Simulation summary

According to r2SCAN, Ba₂MgAl₃Ge₄ in P4̄m2, No. 115 has a DOS at EF of 0.27 per eV per atom.